Simulation summary

r2SCAN predicts that Hf3Se2S (P4/mmm) has a site magnetic moment (max.) of 0.15 μB, a saturation magnetic polarisation Js of 0.09 T, an absolute spin polarisation at the Fermi level of 33 % and a FM stabilisation energy against the most favourable competing order of 8 meV per magnetic atom.

r2SCAN+U predicts that Gd2NiO4 (I4/mmm) has a site magnetic moment (max.) of 6.83 μB, a saturation magnetic polarisation Js of 0.00 T and a FM stabilisation energy against the most favourable competing order of -58 meV per magnetic atom.

r2SCAN gives MnIr6AlB (F-43m) a G-modulus of 134 GPa and an E of 346 GPa.

r2SCAN predicts that the RbAlSiTe4(010) surface (I222) has a VBM depth below vacuum of 5.30 eV.

r2SCAN gives YIn3O3 (P3m1) (non-spin-polarized) a calculated density of 6.35 g cm⁻³, a crystal binding energy relative to isolated atoms of 4.83 eV atom⁻¹ and a density of states at the Fermi level of 0.104 per eV per atom.

r2SCAN predicts that Ba2MoN2 (I4/mmm) has a site magnetic moment (max.) of 0.56 μB, a saturation magnetic polarisation Js of 0.00 T, an absolute spin polarisation at the Fermi level of 0.00 % and a FM stabilisation energy against the most favourable competing order of -22 meV per magnetic atom.

r2SCAN+rVV10 predicts that Au2MoS4 (P-1) has a total magnetic moment per atom of 0.00 μ_B/atom.

r2SCAN predicts that Ba5C2F2 (C2/m) has a total magnetic moment per atom of 0.08 μ_B/atom.

r2SCAN+rVV10 gives Zn9Be2Mn2As2Te10 (P42/nmc) a calculated density of 5.58 g cm⁻³, a decomposition energy ΔEd (compound minus competing phases) of 27 meV per atom and a crystal binding energy relative to isolated atoms of 2.91 eV atom⁻¹.

r2SCAN+U predicts that Co2InAlO6 (P212121) has a V/N of 9.3 Å^3/atom.

r2SCAN+rVV10 gives TbInZrS5 (P21/c) (remark: 4f levels left out) a theoretical electronic band gap of 1.39 eV.

HSE06 predicts that LaAl7V6O18 (R-3) has a theoretical electronic band gap of 3.34 eV.

r2SCAN, with a core hole predicts that antiperovskite MgCo3C (Pm-3m) (element: C) has a mean C 1s core-level binding energy from core-hole calculations of 283.27 eV and a site-to-site spread in C 1s binding energy (max − min) of 0.00 eV.

r2SCAN predicts that Ni2Pd3Au (Pmma) has a G-modulus of 57 GPa and an E of 155 GPa.

r2SCAN predicts that CuSc2TaN4 (P21/c) has a total magnetic moment per atom of 0.00 μ_B/atom.

HSE06 predicts that Mn13O16(PO4)2 (I4122) has a theoretical smallest valence-to-conduction band separation at the same k-point of 1.73 eV and a calculated density of 4.68 g cm⁻³.